With r2SCAN meta-GGA, we obtain for MgYAu2Cd2 [P-3m1] (+1% biaxial strain in the (0001) plane) a lattice constant a of 4.773 Å, a lattice constant c of 6.510 Å, a density of 9.464 g/cm³, a mean distance to the nearest neighbour of 2.892 Å, a shortest distance from Cd to its first shell of neighbours of 2.766 Å and a longest distance from Cd to its first shell of neighbours of 3.472 Å.